First-principles data

Compound; System; Theory; Remark; Result
interstitial C near the interface between nitrided SiO2 and the polar faces of 4H-SiC; 0.6 Å into the amorphous SiO2 from interface 2, the C face, (000-1), of 4H-SiC against nitrided SiO2, bonded to 2 C at charge +2, bonded to 1 C + 3 Si at charge -2; DFT-HSE06; "one site in one model; includes a wider rearrangement of the stack; its rebonding leaves an atom further out short of a bond; the defect moves or rebonds away from this site; not converged with the cell's size; its depth differs with its charge; this method missed its lab check"; "effective correlation energy U (charge +1) 2.78 eV; effective correlation energy U (charge 0) 2.58 eV; effective correlation energy U (charge -1) 0.50 eV"
O vacancy near the amorphous SiO2/β-Ga2O3(-201) interface; 3.8 Å into the β-Ga2O3 from interface 2, at a site bonded to 3 Ga; HISS; "one site in one model; the same calculation in HSE06 missed its lab check"; effective correlation energy U (charge +1) -0.79 eV
an O vacancy near the interface of ZrO2/SiO2 on Si(001); 4.7 Å into the amorphous ZrO2 from interface 3, the second interface of SiO2 with ZrO2, at a site bonded to 3 Zr; DFT-HSE06; "one site in one model; not converged with the cell's size; this method missed its lab check"; effective correlation energy U (charge 0) 0.77 eV
V_Si near the SiO2/Si0.75Ge0.25(001) interface (Si0.75Ge0.25 strain-relaxed); 1.2 Å into the Si0.75Ge0.25 from interface 1, at a site bonded to 1 Ge + 1 O + 2 Si; TASK; "one site in one model; includes a wider rearrangement of the stack; the carrier is trapped on other atoms nearby; its rebonding leaves an atom further out short of a bond; not converged with the cell's size; the same calculation in HSE06 missed its lab check"; effective correlation energy U (charge 0) 0.79 eV
interstitial O near the interface of Al2O3 on cation-terminated In0.5Ga0.5As(001); 0.7 Å into the In0.5Ga0.5As from interface 2, the lower cation-terminated (001) face of In0.5Ga0.5As against Al2O3, bonded to 1 As + 1 In at charge +2, bonded to 1 Al + 1 Ga + 1 In at charge -2; DFT-HSE06; "one site in one model; this method missed its lab check"; effective correlation energy U (charge +1) 0.09 eV
O interstitial near the amorphous Al2O3/amorphous In3GaZn2O8 interface; 2.9 Å into the amorphous Al2O3 from interface 2, bonded to 2 Al + 1 In at charge +2, bonded to 2 Al + 1 Zn at charge -2; HISS; "one site in one model; includes a wider rearrangement of the stack; the defect moves or rebonds away from this site; its depth differs with its charge; the same calculation in HSE06 missed its lab check"; effective correlation energy U (charge +1) 0.32 eV
Al vacancy near the pseudomorphic Al0.25Ga0.75N/GaN(0001) interface; 3.5 Å into the Al0.25Ga0.75N from interface 2, the N face, (000-1), of GaN against Al0.25Ga0.75N, at a site bonded to 4 N; DFT-HSE06; "one site in one model; the defect moves or rebonds away from this site; this method missed its lab check"; effective correlation energy U (charge +3) 0.85 eV
Al vacancy near the pseudomorphic Al0.5Ga0.5N/GaN(0001) interface; 4.1 Å into the Al0.5Ga0.5N from interface 1, the Ga face, (0001), of GaN against Al0.5Ga0.5N, at a site bonded to 4 N; TASK; "one site in one model; the same calculation in HSE06 missed its lab check"; "effective correlation energy U (charge -1) 0.45 eV; effective correlation energy U (charge -2) 0.28 eV"
As vacancy near the interface of Al2O3 on As-terminated GaAs(001); 3.6 Å into the GaAs from interface 1, the upper As-terminated (001) face of GaAs against Al2O3, at a site bonded to 4 Ga; TASK; "one site in one model; the defect moves or rebonds away from this site; not converged with the cell's size; the same calculation in HSE06 missed its lab check"; "effective correlation energy U (charge -1) 0.43 eV; effective correlation energy U (charge -2) 0.11 eV"
H interstitial near the interface of fully strained Al0.25Ga0.75As on GaAs(001); 5.6 Å into the Al0.25Ga0.75As from interface 1, bonded to 1 As + 1 Ga at charge +1, bonded to 1 Al at charge -1; DFT-HSE06; "one site in one model; its depth differs with its charge; this method missed its lab check"; effective correlation energy U (charge 0) -1.06 eV
N_O near the a-Al2O3/a-InGaZn4O7 interface; 1.0 Å into the amorphous InGaZn4O7 from interface 1, at a site bonded to 1 Al + 2 Ga + 1 Zn; DFT-HSE06; "one site in one model; a nearby site is lower; a lower state of another sort isn't counted; includes a wider rearrangement of the stack; not converged with the cell's size; an unsure charge correction; this method missed its lab check"; effective correlation energy U (charge +4) -0.45 eV
S on O's site near the interface of amorphous HfO2 on monolayer WS2; 0.7 Å into the amorphous HfO2 from interface 1, at a site bonded to 2 Hf; r²SCAN+rVV10; "one site in one model; not converged with the cell's size; the same calculation in HSE06 missed its lab check"; effective correlation energy U (charge +1) -0.60 eV